First-principles data

Crystal, Space group, Case, Method, Remark, Result
quartz (O₂Si), No. 154, "(0001) biaxial strain, ε∥ = +3%, ε⊥ = 0", PBEsol+D3(BJ)-ATM, -, total energy per atom referenced to zero strain 5.733 meV/atom; average in-plane stress (tensile positive) 2.275 GPa
AsSe₃Sn, -, "two-dimensional crystal, uniaxial ΔL/L0 = +4.8% along the in-plane direction orthogonal to a shortest lattice vector", GGA-PBEsol, -, "total energy per atom referenced to zero strain 5.064 meV/atom; in-plane uniaxial stress (+ tensile, − compressive) 0.855 N/m"
CdZn5S6, P3m1, "+3% biaxial strain in the (0001) plane, other dimensions held", PET-OMat-S (machine-learned potential), -, total energy per atom referenced to zero strain 16.85 meV/atom; average in-plane stress (tensile positive) 3.996 GPa
CoPd, No. 187, uniaxial strain ∥ [112̄0]: -1.2%, MEAM (force field), -, total energy per atom referenced to zero strain 1.197 meV/atom; longitudinal stress in uniaxial tension (+) or compression (−) -2.491 GPa
HfTi2N3, I4/mmm, +0.75% biaxial strain in the (001) plane, PET-MAD-S 1.6 (machine-learned potential), -, total energy per atom referenced to zero strain 2.146 meV/atom; average in-plane stress (tensile positive) 4.328 GPa
InAlAsSb, R3m, -1% uniaxial strain along [0001], PET-OMAD-S (machine-learned potential), -, total energy per atom referenced to zero strain 0.742 meV/atom; longitudinal stress in uniaxial tension (+) or compression (−) -0.816 GPa
Co₂Si₂TiV, No. 26, uniaxial strain ∥ [001]: -1.2%, PET-OMat-S (machine-learned potential), -, total energy per atom referenced to zero strain 1.179 meV/atom; longitudinal stress in uniaxial tension (+) or compression (−) -2.425 GPa
Pb2ZrTiO6, P4mm, -3% biaxial strain in the (001) plane, PET-OMat-S (machine-learned potential), -, total energy per atom referenced to zero strain 7.787 meV/atom; average in-plane stress (tensile positive) -2.714 GPa
ordered W₀.₅Mo₀.₅Te₂, -, "two-dimensional crystal, +4% in-plane biaxial strain", GGA-PBEsol, -, total energy per atom referenced to zero strain 41.02 meV/atom; mean normal membrane stress (tension positive) 4.322 N/m
α-AlLiO₂, -, under biaxial strain of +0.5% in the (0001) plane, GGA-PBEsol, -, total energy per atom referenced to zero strain 0.490 meV/atom; average in-plane stress (tensile positive) 2.424 GPa
MgO₃Zn₂, No. 8, uniaxial strain ∥ [100]: +2.4%, PET-OMat-S (machine-learned potential), -, total energy per atom referenced to zero strain 2.686 meV/atom; longitudinal stress in uniaxial tension (+) or compression (−) 2.884 GPa
LaPt₅, No. 191, sheared by +3.6% between the [11̄00] and [112̄0] axes, r²SCAN, -, total energy per atom referenced to zero strain 4.980 meV/atom; stress in shear 2.381 GPa
MoS₂Te₂W, No. 187, "-4.5% uniaxial deformation along [11̄00], cell otherwise fixed", rVV10, -, total energy per atom referenced to zero strain 26.25 meV/atom; longitudinal stress in uniaxial tension (+) or compression (−) -8.611 GPa
tetragonal SrC2, I4/mmm, +1.5% uniaxial strain along [110], PBEsol+D4, -, total energy per atom referenced to zero strain 1.255 meV/atom; longitudinal stress in uniaxial tension (+) or compression (−) 1.426 GPa
Ge3Si2C3, Pm, +1.6% biaxial strain in the (100) plane, MACE-MPA-0 (machine-learned potential), -, total energy per atom referenced to zero strain 3.440 meV/atom; average in-plane stress (tensile positive) 2.436 GPa
ordered Ge₀.₄Si₀.₆, No. 8, "(010) biaxial strain, ε∥ = -3%, ε⊥ = 0", GGA-PBEsol, doubtful, total energy per atom referenced to zero strain 26.98 meV/atom